DFT results

Ga₃AlP₃Sb (space group P3m1, No. 156), lattice fixed to that of Ga₃AlAs₃Sb / DFT-PBEsol / elastic constant C44 31.92 GPa / Poisson's ratio (Hill average) 0.195 / longitudinal speed of sound in a polycrystal 4.934 km/s / transverse speed of sound in a polycrystal 3.039 km/s / elastic Debye temperature 344.6 K
Sc₂YN₃ (space group I4/mmm, No. 139), lattice fixed to that of Sc₂InN₃ / PET-OMat-S (machine-learned potential) / elastic constant C44 142.5 GPa / Poisson's ratio (Hill average) 0.212 / longitudinal speed of sound in a polycrystal 9.062 km/s / transverse speed of sound in a polycrystal 5.477 km/s / elastic Debye temperature 786.1 K